Calculated properties

(001)-oriented polar orthorhombic Hf₀.₅Zr₀.₅O₂ (space group Pca2_1) between short-circuited (110)-oriented molybdenum electrodes, 8 cation planes thick, ordered alloy, bcc Mo strained to fit the film, abrupt single-domain model, polarization counted from cubic fluorite, polarized from bottom to top, with one added H atom in the bottom electrode, one per 79 Å², neutral cell
functional: PBEsol with a finer k-mesh on r2SCAN+rVV10 geometries
remark: not checked against measurements
formation energy of the added H (relative to H2 at 0 K, uncorrected): -0.14 eV